First-principles data

formula; system; method; remark; log10 of the uptake rate on Mo(110) over that on SiO2 (150 °C)
bare Mo(110) versus amorphous SiO2 with 4.1 OH per nm²; "initial uptake of bis(tert-butylimido)bis(dimethylamido)molybdenum after the inhibitor bis(dimethylamino)dimethylsilane (100 Pa; a layer with a one-molecule gap in each cell wherever it stays), precursor at 10 Pa"; transition-state theory on r²SCAN+rVV10 (no better than guessing on published processes); "this method missed its lab check on sticking probabilities; first steps on ideal surfaces, not a film's selectivity; one patch of a glass that a learned potential made; the slab has a lower form; this approach missed its lab check on selectivity; uptake on Mo(110) is rough; uptake on SiO2 is rough"; 6.8